Simulation summary

Task: estimate the rev-vdW-DF2 result for Co(CO)₃(NO)(a) → Co(CO)₂(NO)(a) + CO(a), CoAl(110), Al/Co termination (remark: this method puts whole depositions too far uphill).
Answer: energy change of the surface reaction, each species adsorbed on its own -1.44 eV